Calculated properties

Q: What does DFT (PBEsol) give for O solute at the Σ9 (114)[1-10] STGB in bcc W (1.17 solute atoms/nm²) (remark: the same calculation in r2SCAN missed its lab check)?
A: The segregation energy from its most stable site in bulk W (negative if bound) (most stable site) is -2.97 eV.